DFT (r2SCAN) predicts that SrAu$_2$Al (R$\bar{3}$m) (constrained to the SrPt$_2$Al lattice) has an intrinsic resistivity at 300 K of 11 μΩ-cm.